Relaxed structures from a DFT study of these cases:
- an O vacancy with added 2 H near the interface of orthorhombic Hf0.5Zr0.5O2(100) on amorphous SiO2
- an O vacancy near the interface of orthorhombic Hf0.5Zr0.5O2(100) on amorphous SiO2

They can include metastable forms and reference structures, such as a clean host or a free molecule. Learned potentials proposed many of the starting structures, and made any amorphous part.

A periodic cell (H2Hf25O173Si37Zr25), relaxed in r2SCAN:
262
Lattice="11.3069 0 0 0.0483 11.343 0 0 0 25.8547" pbc="T T T"
O 11.198 10.258 0.037
O 6.74 1.05 0.144
O 2.871 6.003 0.12
O 4.943 7.659 0.239
O 9.313 1.848 0.257
O 0.358 6.771 0.281
O 7.268 8.839 0.271
O 4.89 4.111 0.39
O 2.454 10.922 0.377
Zr 9.117 4.098 0.935
Zr 2.423 1.833 0.958
Hf 1.101 4.972 0.955
Hf 3.556 9.3 1.075
Zr 11.294 8.585 1.184
Hf 5.916 2.764 1.344
Zr 4.636 5.834 1.28
Zr 6.837 10.694 1.288
Hf 10.467 0.596 1.441
Hf 8.232 7.38 1.393
O 8.802 10.728 1.746
O 4.257 1.585 1.78
O 10.921 3.672 1.824
O 6.591 6.185 1.847
O 1.861 8.434 1.875
O 7.686 3.307 2.414
O 2.027 3.393 2.448
O 5.32 10.075 2.417
O 0.936 1.074 2.471
O 3.183 5.571 2.633
O 8.894 5.594 2.58
O 9.909 7.913 2.55
O 6.487 1.013 2.746
O 4.158 7.906 2.67
O 11.037 10.221 2.7
O 0.691 6.121 2.922
O 5.284 4.023 2.994
O 7.488 8.658 2.974
O 3.009 10.714 3.04
O 9.784 1.612 3.106
Zr 4.598 0.501 3.633
Zr 0.26 2.839 3.624
Zr 7.058 5.104 3.645
Zr 2.419 7.323 3.625
Zr 9.269 9.681 3.734
Hf 7.951 1.801 4.026
Hf 3.429 4.07 4.012
Hf 10.302 6.29 4.017
Hf 5.65 8.587 3.971
Hf 1.254 10.873 4.001
O 3.495 1.982 4.464
O 10.33 4.229 4.516
O 5.821 6.521 4.465
O 1.246 8.784 4.505
O 8.096 11.09 4.536
O 5.064 10.333 5.047
O 0.503 1.274 5.054
O 7.296 3.544 5.055
O 2.76 5.804 5.113
O 9.573 8.078 5.056
O 1.675 3.551 5.233
O 8.469 5.818 5.226
O 6.184 1.286 5.345
O 3.944 8.081 5.276
O 10.724 10.366 5.315
O 4.685 4.243 5.716
O 0.194 6.516 5.714
O 6.964 8.805 5.681
O 2.471 11.076 5.737
O 9.171 2 5.765
Zr 2.299 1.8 6.306
Zr 9.105 4.068 6.304
Zr 4.581 6.341 6.282
Zr 0.082 8.617 6.303
Zr 6.854 10.881 6.314
Hf 8.128 7.422 6.597
Hf 3.642 9.677 6.637
Hf 10.364 0.62 6.654
Hf 5.849 2.867 6.67
Hf 1.371 5.128 6.66
O 6.429 6.232 7.115
O 1.931 8.539 7.143
O 4.133 1.726 7.197
O 10.947 3.995 7.177
O 8.684 10.812 7.198
O 0.831 1.127 7.647
O 9.896 7.939 7.642
O 7.61 3.434 7.726
O 3.151 5.655 7.696
O 5.394 10.232 7.682
O 1.998 3.396 7.932
O 8.771 5.679 7.855
O 4.286 7.975 7.879
O 11.033 10.224 7.929
O 6.516 1.153 7.997
O 7.515 8.563 8.33
O 9.753 1.769 8.412
O 5.233 3.955 8.437
O 0.762 6.265 8.356
O 3.046 10.807 8.42
Zr 6.923 5.232 8.933
Zr 2.535 7.404 8.899
Zr 9.216 9.726 8.942
Zr 4.721 0.657 9.006
Zr 0.184 2.877 8.963
Hf 10.216 6.366 9.173
Hf 7.919 1.958 9.345
Hf 5.698 8.717 9.297
Hf 1.224 10.847 9.259
Hf 3.421 4.046 9.371
O 5.683 6.624 9.702
O 1.251 8.759 9.684
O 10.275 4.334 9.836
O 3.498 1.994 10
O 8.332 11.315 9.977
O 0.559 1.225 10.19
O 9.637 8.095 10.211
O 2.741 5.818 10.286
O 5.162 10.468 10.288
O 7.294 3.729 10.442
O 8.395 5.99 10.425
O 10.734 10.313 10.544
O 6.188 1.467 10.646
O 1.538 3.555 10.588
O 3.886 8.227 10.591
O 7.071 8.989 10.9
O 9.153 2.238 11.102
O 4.652 4.304 11.09
O 11.322 6.439 11.078
O 2.281 10.905 11.201
Zr 0.186 8.485 11.413
Zr 9.045 4.322 11.527
Zr 4.436 6.422 11.494
Zr 2.158 1.704 11.63
Hf 9.979 0.498 11.666
Zr 6.755 10.99 11.694
Hf 8.235 7.605 11.822
Hf 1.232 5.104 12.038
Hf 5.941 3.089 12.153
O 6.391 6.441 12.174
Hf 3.36 9.579 12.348
O 1.826 8.308 12.387
O 8.509 11.034 12.568
O 0.326 1.462 12.683
O 10.79 3.933 12.711
O 9.89 8.411 12.836
O 2.962 5.925 12.873
O 3.562 1.088 12.977
O 8.826 5.924 13.027
O 2.113 3.375 13.109
O 5.176 10.436 13.132
O 6.178 1.295 13.168
O 7.505 3.909 13.242
O 4.622 7.8 13.236
O 10.961 10.582 13.302
O 7.3 8.376 13.502
H 9.491 2.023 13.59
Si 10.896 2.577 13.643
Si 6.124 7.316 13.586
O 4.701 3.53 13.667
H 0.413 10.997 13.742
Si 4.856 0.572 13.812
O 0.779 5.885 13.887
Si 10.271 9.301 14.126
Si 7.859 5.25 14.172
O 2.604 9.96 14.209
Si 3.226 3.581 14.313
Si 2.268 6.184 14.397
O 6.547 6.127 14.65
O 0.256 8.731 14.88
O 2.95 4.94 15.174
Si 1.836 8.992 15.244
O 9.107 9.623 15.174
O 2.513 7.518 15.266
O 4.82 0.721 15.439
O 2.947 2.421 15.43
O 8.74 5.046 15.517
O 0.36 0.385 15.904
Si 11.186 1.953 15.902
Si 4.151 1.907 16.367
O 9.615 1.874 16.36
O 9.485 7.433 16.527
O 5.158 3.177 16.592
Si 9.154 9.015 16.687
O 1.708 9.659 16.74
Si 9.434 5.839 16.77
O 0.686 2.843 16.995
O 10.88 5.168 17.042
Si 0.478 10.643 17.143
O 7.594 3.074 17.444
O 7.724 9.212 17.448
O 10.385 9.819 17.389
Si 8.899 2.216 17.771
Si 6.119 3.564 17.833
O 3.668 1.476 17.868
Si 11.255 3.897 17.989
O 6.157 5.141 18.244
O 8.688 5.575 18.164
O 0.642 0.189 18.487
O 8.48 0.867 18.548
O 9.966 3.111 18.61
Si 7.066 8.952 18.93
O 5.622 2.688 19.101
Si 7.396 5.837 19.068
O 0.867 4.345 19.22
O 5.457 9.043 19.213
O 7.377 7.422 19.313
Si 4.259 1.852 19.351
O 1.353 6.913 19.644
O 0.737 9.434 19.876
O 7.759 10.05 19.897
Si 8.547 0.086 19.961
Si 0.348 10.983 19.98
O 4.63 0.489 20.113
Si 1.256 5.442 20.319
O 10.107 11.092 20.339
O 3.341 2.686 20.416
O 7.543 5.125 20.504
Si 1.574 8.251 20.532
O 3.129 8.691 20.528
Si 4.731 8.782 20.661
O 2.709 5.136 20.931
O 1.091 0.441 21.12
O 7.998 1.054 21.113
O 5.147 4.371 21.238
O 5.281 7.436 21.376
Si 3.628 3.932 21.451
O 0.233 5.516 21.585
Si 4.71 0.162 21.704
O 5.132 9.944 21.72
Si 6.639 4.648 21.755
O 0.927 7.995 22.003
O 7.285 3.298 22.332
O 3.315 0.403 22.428
Si 7.282 1.696 22.384
O 5.787 1.095 22.462
Si 1.74 0.652 22.573
Si 0.431 6.633 22.762
O 6.535 5.777 22.912
Si 5.504 7.028 22.93
O 3.406 3.694 23.046
O 1.438 2.135 23.149
O 10.391 6.716 23.647
O 8.1 1.351 23.748
O 4.109 6.7 23.656
O 1.238 10.926 23.673
O 1.629 6.285 23.774
O 6.197 8.238 23.772
Si 2.539 2.859 24.14
Si 2.825 6.966 24.644
O 3.337 1.743 24.977
O 2.667 8.49 25.159
Si 7.937 1.874 25.252
Si 10.198 6.423 25.25
Si 5.885 8.687 25.274
Si 1.146 11.095 25.264
O 1.881 3.585 25.49
O 10.697 4.782 25.521
O 7.452 3.38 25.612
O 5.212 10.111 25.651
O 0.598 1.22 25.788
O 8.648 5.879 25.811
O 9.689 7.967 25.841

A periodic cell (H2Hf25O173Si37Zr25), relaxed in r2SCAN:
262
Lattice="11.3069 0 0 0.0483 11.343 0 0 0 25.8547" pbc="T T T"
O 11.18 10.286 0.033
O 6.742 1.062 0.108
O 9.313 1.869 0.237
O 2.875 6.006 0.188
O 4.939 7.653 0.228
O 7.261 8.852 0.238
O 0.334 6.783 0.311
O 4.906 4.141 0.367
O 2.448 10.919 0.376
Zr 9.102 4.12 0.919
Hf 1.084 4.972 0.929
Zr 2.42 1.856 0.959
Hf 3.552 9.286 1.034
Zr 11.284 8.616 1.182
Hf 5.922 2.784 1.317
Zr 4.647 5.835 1.31
Zr 6.826 10.707 1.26
Hf 10.458 0.63 1.433
Hf 8.229 7.413 1.385
O 8.792 10.758 1.729
O 4.255 1.625 1.769
O 10.905 3.691 1.809
O 6.596 6.224 1.842
O 1.85 8.465 1.868
O 7.678 3.343 2.393
O 2.02 3.441 2.426
O 5.302 10.115 2.389
O 0.927 1.118 2.465
O 9.898 7.952 2.547
O 8.892 5.628 2.567
O 6.486 1.046 2.718
O 3.207 5.617 2.683
O 4.146 7.949 2.654
O 11.03 10.258 2.685
O 0.691 6.147 2.927
O 7.471 8.706 2.947
O 5.279 4.064 2.969
O 2.998 10.77 3.048
O 9.772 1.644 3.098
Zr 4.591 0.546 3.614
Zr 0.251 2.887 3.615
Zr 7.05 5.15 3.639
Zr 2.408 7.36 3.619
Zr 9.254 9.731 3.717
Hf 7.938 1.844 4.009
Hf 3.423 4.112 4.026
Hf 10.295 6.331 4.006
Hf 5.637 8.629 3.954
Hf 1.244 10.92 3.989
O 3.482 2.022 4.456
O 10.315 4.27 4.5
O 5.81 6.568 4.45
O 1.229 8.83 4.495
O 8.074 11.135 4.516
O 0.489 1.327 5.043
O 7.283 3.591 5.04
O 9.557 8.129 5.048
O 5.047 10.378 5.027
O 2.736 5.856 5.133
O 1.668 3.598 5.23
O 8.455 5.869 5.211
O 6.161 1.336 5.322
O 3.931 8.127 5.263
O 10.698 10.424 5.28
O 4.679 4.298 5.705
O 0.165 6.561 5.713
O 6.948 8.856 5.664
O 2.445 11.127 5.737
O 9.149 2.052 5.754
Zr 2.283 1.849 6.297
Zr 9.092 4.125 6.295
Zr 4.553 6.394 6.286
Zr 0.059 8.676 6.277
Zr 6.833 10.934 6.291
Hf 10.353 0.679 6.624
Hf 8.109 7.474 6.586
Hf 3.632 9.728 6.618
Hf 5.844 2.92 6.661
Hf 1.352 5.186 6.665
O 6.409 6.287 7.099
O 1.912 8.597 7.124
O 4.111 1.793 7.194
O 10.938 4.016 7.151
O 8.665 10.888 7.168
O 0.809 1.19 7.639
O 9.871 8.016 7.643
O 7.605 3.487 7.708
O 3.133 5.711 7.706
O 5.376 10.294 7.657
O 8.756 5.75 7.838
O 4.26 8.04 7.876
O 11.024 10.278 7.853
O 6.501 1.215 7.973
O 1.972 3.45 7.953
O 0.733 6.329 8.341
O 7.493 8.625 8.323
O 9.748 1.804 8.428
O 5.216 3.998 8.418
O 3.032 10.868 8.402
Zr 6.915 5.285 8.911
Zr 2.484 7.509 8.892
Zr 9.192 9.811 8.903
Zr 4.711 0.711 8.981
Zr 0.149 2.956 8.966
Hf 10.186 6.5 9.177
Hf 1.19 10.915 9.189
Hf 7.907 1.988 9.345
Hf 5.685 8.772 9.297
Hf 3.403 4.106 9.367
O 5.676 6.678 9.687
O 1.19 8.854 9.659
O 10.257 4.43 9.767
O 8.224 11.332 9.958
O 3.484 2.012 10.061
O 0.58 1.304 10.192
O 9.584 8.236 10.25
O 5.152 10.533 10.247
O 2.72 5.907 10.263
O 7.27 3.774 10.392
O 8.388 6.06 10.411
O 10.675 10.474 10.401
O 6.157 1.532 10.619
O 1.61 3.633 10.646
O 3.873 8.293 10.575
O 4.653 4.383 11.042
O 11.305 6.647 10.994
O 7.003 9.005 10.959
O 9.111 2.272 11.144
O 2.18 10.905 11.192
Zr 9.012 4.359 11.48
Zr 4.444 6.494 11.465
Zr 0.117 8.758 11.458
Zr 2.104 1.649 11.597
Hf 9.976 0.507 11.732
Zr 6.723 11.026 11.675
Hf 1.227 5.372 11.834
Hf 8.23 7.634 11.867
Hf 5.875 3.106 12.084
O 6.38 6.46 12.171
O 10.893 4.126 12.33
O 1.804 8.275 12.321
Hf 3.298 9.582 12.388
O 8.44 11.173 12.612
O 0.083 1.659 12.741
O 3.012 5.848 12.854
O 9.897 8.254 12.912
O 3.399 0.976 13.031
O 8.77 5.862 13.028
O 10.983 10.405 13.011
O 6.039 1.323 13.115
O 5.154 10.427 13.089
O 7.413 3.868 13.216
O 4.603 7.811 13.217
O 1.808 3.312 13.355
Si 0.13 3.107 13.49
O 4.468 3.433 13.532
Si 6.097 7.312 13.595
O 7.289 8.355 13.566
Si 4.775 0.537 13.789
O 0.793 5.869 13.795
Si 10.37 9.322 14.071
Si 7.781 5.194 14.157
Si 2.279 6.125 14.341
O 2.7 9.871 14.288
Si 3.135 3.516 14.401
H 10.629 3.52 14.629
O 6.473 6.081 14.633
H 0.626 1.881 14.87
O 0.325 8.715 14.866
O 2.882 4.889 15.203
O 2.56 7.423 15.226
O 9.249 9.609 15.207
Si 1.887 8.896 15.273
O 4.807 0.665 15.418
O 2.935 2.363 15.517
O 8.63 4.929 15.51
O 0.353 0.004 16.128
Si 0.049 1.573 16.16
O 9.737 1.734 16.326
Si 4.181 1.83 16.385
O 9.502 7.264 16.394
O 5.174 3.117 16.564
Si 9.439 5.684 16.71
Si 9.214 8.846 16.65
O 10.854 4.906 16.929
O 1.793 9.352 16.855
O 0.74 2.58 17.23
O 7.618 2.928 17.309
Si 0.537 10.263 17.321
O 7.774 9.052 17.408
O 10.438 9.461 17.541
Si 8.911 2.073 17.693
Si 6.183 3.477 17.777
O 3.739 1.383 17.886
Si 11.218 3.74 18.018
O 6.257 5.049 18.183
O 8.779 5.503 18.168
O 8.463 0.735 18.472
O 9.904 2.975 18.608
O 0.791 11.223 18.604
Si 7.109 8.85 18.897
O 5.694 2.629 19.068
Si 7.465 5.747 19.05
O 0.747 4.313 19.25
O 5.498 8.966 19.186
O 7.401 7.325 19.319
Si 4.334 1.794 19.355
O 1.312 6.862 19.689
Si 8.519 0.027 19.929
O 7.798 9.953 19.861
O 4.72 0.451 20.138
Si 0.32 10.878 20.111
O 0.578 9.305 20.192
Si 1.202 5.383 20.345
O 3.393 2.63 20.392
O 3.124 8.68 20.408
O 10.079 11.137 20.368
O 7.578 5.033 20.489
Si 1.605 8.165 20.609
Si 4.728 8.726 20.613
O 2.665 5.048 20.912
O 7.911 1.008 21.047
O 1.072 0.428 21.163
O 5.138 4.381 21.164
Si 3.64 3.888 21.421
O 5.218 7.374 21.36
O 0.219 5.449 21.641
Si 4.729 0.093 21.723
Si 6.626 4.604 21.722
O 5.109 9.867 21.702
O 1.182 7.83 22.137
O 7.209 3.235 22.315
O 3.324 0.364 22.415
Si 7.268 1.634 22.369
O 5.805 0.977 22.535
Si 1.758 0.641 22.592
Si 0.493 6.527 22.834
O 6.521 5.738 22.875
Si 5.475 6.979 22.914
O 3.464 3.654 23.023
O 1.471 2.133 23.149
O 8.139 1.345 23.718
O 4.09 6.64 23.661
O 10.43 6.738 23.659
O 1.247 10.921 23.688
O 6.173 8.193 23.751
O 1.626 6.102 23.895
Si 2.575 2.858 24.135
Si 2.824 6.907 24.67
O 3.356 1.741 24.984
O 2.649 8.445 25.139
Si 7.946 1.883 25.219
Si 5.877 8.674 25.247
Si 10.194 6.446 25.255
Si 1.14 11.109 25.273
O 1.9 3.591 25.474
O 10.686 4.794 25.503
O 7.457 3.39 25.577
O 5.197 10.1 25.611
O 0.603 1.24 25.784
O 8.642 5.907 25.801
O 9.686 7.995 25.831

A periodic cell (H2Hf25O173Si37Zr25, charge -2), relaxed in r2SCAN:
262
Lattice="11.3069 0 0 0.0483 11.343 0 0 0 25.8547" pbc="T T T"
O 11.196 10.256 0.041
O 6.738 1.05 0.147
O 2.881 5.992 0.151
O 4.944 7.647 0.239
O 7.271 8.839 0.249
O 9.315 1.853 0.252
O 0.36 6.775 0.288
O 4.898 4.121 0.381
O 2.456 10.914 0.379
Zr 9.113 4.11 0.945
Zr 2.421 1.844 0.967
Hf 1.1 4.972 0.964
Hf 3.562 9.296 1.082
Zr 11.298 8.59 1.198
Hf 5.917 2.774 1.349
Zr 4.647 5.828 1.308
Zr 6.841 10.69 1.294
Hf 8.235 7.393 1.396
Hf 10.468 0.609 1.451
O 8.805 10.741 1.735
O 4.255 1.601 1.772
O 10.917 3.674 1.818
O 6.603 6.197 1.84
O 1.866 8.439 1.871
O 7.689 3.32 2.412
O 2.027 3.417 2.425
O 5.314 10.088 2.411
O 0.942 1.093 2.471
O 8.899 5.612 2.572
O 9.907 7.93 2.555
O 6.483 1.028 2.736
O 3.191 5.591 2.657
O 4.158 7.923 2.673
O 11.041 10.238 2.694
O 0.691 6.132 2.915
O 5.285 4.05 2.976
O 7.483 8.685 2.95
O 3.011 10.729 3.035
O 9.784 1.622 3.103
Zr 4.601 0.52 3.641
Zr 0.261 2.863 3.635
Zr 2.426 7.343 3.648
Zr 7.065 5.13 3.66
Zr 9.274 9.705 3.747
Hf 7.948 1.821 4.035
Hf 3.433 4.095 4.033
Hf 10.307 6.311 4.029
Hf 5.655 8.606 3.986
Hf 1.259 10.894 4.01
O 3.494 2.005 4.448
O 10.326 4.25 4.498
O 5.826 6.543 4.45
O 1.246 8.808 4.495
O 8.083 11.108 4.512
O 5.061 10.357 5.045
O 0.505 1.303 5.054
O 7.293 3.571 5.05
O 2.758 5.833 5.123
O 9.572 8.107 5.061
O 1.677 3.58 5.212
O 8.476 5.844 5.219
O 6.18 1.312 5.324
O 3.951 8.101 5.278
O 10.726 10.397 5.29
O 4.684 4.269 5.705
O 0.194 6.542 5.703
O 6.963 8.825 5.67
O 2.472 11.101 5.73
O 9.167 2.023 5.752
Zr 2.302 1.836 6.317
Zr 9.105 4.1 6.323
Zr 4.58 6.369 6.318
Zr 0.076 8.656 6.317
Zr 6.847 10.915 6.324
Hf 8.127 7.448 6.624
Hf 10.37 0.653 6.659
Hf 5.855 2.895 6.686
Hf 1.374 5.163 6.675
Hf 3.644 9.705 6.657
O 10.956 3.995 7.14
O 6.435 6.247 7.101
O 1.932 8.561 7.126
O 8.692 10.834 7.146
O 4.129 1.752 7.183
O 0.843 1.164 7.657
O 7.63 3.455 7.715
O 3.151 5.692 7.697
O 9.904 7.975 7.655
O 5.402 10.258 7.682
O 2.005 3.429 7.9
O 8.778 5.723 7.856
O 4.28 8.005 7.886
O 11.047 10.261 7.878
O 6.503 1.197 7.961
O 0.756 6.291 8.339
O 7.514 8.578 8.324
O 9.759 1.76 8.407
O 5.241 3.977 8.416
O 3.045 10.831 8.408
Zr 2.508 7.465 8.93
Zr 9.209 9.777 8.934
Zr 4.726 0.691 9.028
Zr 0.186 2.931 8.975
Zr 6.959 5.243 8.961
Hf 10.226 6.44 9.23
Hf 5.706 8.743 9.326
Hf 1.219 10.906 9.252
Hf 7.928 1.946 9.36
Hf 3.422 4.068 9.38
O 5.716 6.645 9.69
O 1.214 8.828 9.664
O 10.262 4.375 9.761
O 8.137 11.257 9.852
O 3.49 2.009 10.003
O 0.545 1.289 10.226
O 2.756 5.864 10.266
O 9.618 8.188 10.254
O 5.138 10.496 10.29
O 7.302 3.73 10.406
O 10.681 10.443 10.435
O 1.584 3.607 10.522
O 8.438 6.001 10.454
O 6.165 1.493 10.62
O 3.894 8.257 10.559
O 7.035 8.967 10.95
O 0.06 6.576 11.021
O 9.14 2.191 11.101
O 4.662 4.34 11.062
O 2.202 10.922 11.194
Zr 4.452 6.468 11.483
Zr 0.167 8.701 11.481
Zr 9.095 4.277 11.562
Zr 2.091 1.753 11.678
Zr 6.791 11.002 11.679
Hf 10.153 0.535 11.789
Hf 8.273 7.596 11.873
Hf 1.223 5.213 11.956
Hf 5.923 3.099 12.121
O 6.401 6.451 12.177
O 1.863 8.343 12.333
O 10.91 4.007 12.372
Hf 3.353 9.647 12.367
O 8.536 11.136 12.522
O 0.28 1.651 12.764
O 3.033 5.918 12.86
O 9.932 8.247 12.918
O 3.535 1.011 12.956
O 11.046 10.389 13.036
O 6.164 1.309 13.136
O 2.135 3.408 13.068
O 8.813 5.869 13.062
O 5.227 10.432 13.126
O 7.436 3.905 13.224
O 4.641 7.838 13.207
O 7.326 8.361 13.549
Si 6.125 7.327 13.585
H 9.485 2.591 13.742
O 4.688 3.499 13.652
Si 4.862 0.564 13.784
Si 10.963 2.863 13.839
O 0.819 5.996 13.795
Si 10.394 9.321 14.072
Si 7.806 5.218 14.177
Si 3.213 3.584 14.291
O 2.729 9.929 14.262
Si 2.306 6.195 14.35
H 11.186 4.095 14.633
O 6.501 6.117 14.646
O 0.341 8.732 14.892
O 2.92 4.931 15.157
O 9.24 9.615 15.174
O 2.591 7.492 15.253
Si 1.911 8.969 15.259
O 4.827 0.725 15.415
O 2.935 2.419 15.408
O 8.632 4.981 15.553
Si 11.161 1.708 15.856
O 0.365 0.156 15.969
Si 4.136 1.897 16.333
O 9.583 1.621 16.402
O 9.505 7.332 16.472
O 5.133 3.173 16.584
Si 9.431 5.743 16.75
Si 9.229 8.925 16.651
O 1.801 9.52 16.81
O 0.618 2.624 17.034
O 10.852 5.017 17.011
Si 0.534 10.466 17.198
O 7.58 2.989 17.391
O 7.79 9.126 17.434
O 10.449 9.627 17.473
Si 8.858 2.088 17.746
O 3.676 1.446 17.843
Si 6.13 3.518 17.802
Si 11.211 3.731 17.955
O 6.19 5.091 18.227
O 8.729 5.528 18.185
O 0.714 0.031 18.535
O 8.347 0.798 18.578
O 9.898 2.999 18.605
Si 7.102 8.88 18.901
O 5.625 2.661 19.086
Si 7.423 5.774 19.062
O 0.785 4.246 19.212
O 5.482 8.982 19.174
Si 4.265 1.818 19.321
O 7.382 7.356 19.324
O 1.274 6.833 19.636
O 7.763 9.957 19.915
Si 8.508 0.02 19.972
O 0.666 9.346 20.017
Si 0.33 10.909 20.015
O 4.641 0.46 20.095
Si 1.188 5.351 20.294
O 10.083 11.078 20.318
O 3.343 2.638 20.396
O 3.128 8.593 20.415
O 7.541 5.064 20.507
Si 1.575 8.152 20.53
Si 4.725 8.719 20.602
O 2.658 5.071 20.891
O 1.043 0.408 21.147
O 7.971 0.963 21.153
O 5.113 4.372 21.206
Si 3.604 3.894 21.421
O 5.268 7.394 21.363
O 0.214 5.432 21.606
Si 4.685 0.112 21.681
Si 6.607 4.608 21.739
O 5.071 9.887 21.677
O 1.048 7.869 22.041
O 7.21 3.238 22.317
O 3.292 0.374 22.4
Si 7.246 1.637 22.396
O 5.763 1.008 22.484
Si 1.722 0.63 22.578
Si 0.464 6.539 22.784
O 6.514 5.738 22.899
Si 5.488 6.996 22.922
O 3.399 3.661 23.02
O 1.428 2.118 23.148
O 10.416 6.702 23.649
O 4.095 6.668 23.65
O 1.236 10.909 23.687
O 8.086 1.34 23.758
O 1.633 6.174 23.825
O 6.18 8.209 23.764
Si 2.533 2.846 24.136
Si 2.822 6.929 24.659
O 3.331 1.731 24.97
O 2.662 8.46 25.149
Si 7.935 1.875 25.261
Si 10.206 6.426 25.257
Si 5.881 8.674 25.268
Si 1.146 11.09 25.277
O 1.881 3.582 25.48
O 10.698 4.784 25.524
O 7.453 3.384 25.61
O 5.207 10.099 25.639
O 0.601 1.218 25.789
O 8.651 5.888 25.804
O 9.697 7.972 25.839
